First-principles data

SevenNet-0 (machine-learned potential) predicts that NiPdSi2 [P4mm] (remark: doubtful) has an energy of mixing from NiSi and PdSi in the Pmmn structure of 32.93 meV/atom.